MgAg2TiS4 [I-4], substitutional As impurity at the S site, substitution level 1/16 / r2SCAN / substitution energy: 2.53 eV
HfTi2VO8 [Cm], N substituting for O (site 2 of 8), 1 in 32 / PBEsol / substitution energy: 3.76 eV
Mg7Sc [Fm-3m], substitutional Hf impurity at the Sc site, substitution level 1/8 / optB88-vdW (remark: doubtful: it includes the strain energy of another functional's geometry) / substitution energy: 0.63 eV
Ti2Nb2CN3 [P4mm], substitutional O impurity at the N site (site 3 of 3), substitution level 1/12 / r2SCAN / substitution energy: -1.20 eV
Ag2HgGeTe4 [I-4], substitutional Pt impurity at the Ag site (site 1 of 2), substitution level 1/8 / PBEsol / substitution energy: 0.31 eV
Ru5PdGa6 [C2/m], substitutional Zn impurity at the Ga site (next to 6 Ga, 1 Pd and 7 Ru), substitution level 1/12 / optPBE-vdW (remark: doubtful: it includes the strain energy of another functional's geometry) / substitution energy: 0.62 eV
YSi3 [I4/mmm], substitutional Sc impurity at the Y site (17-fold site), substitution level 1/8 / r2SCAN / substitution energy: 0.54 eV
InGa2Al3P6 [P1], substitutional B impurity at the Ga site, substitution level 1/6 / HSE06 (remark: doubtful: it includes the strain energy of another functional's geometry) / substitution energy: 1.32 eV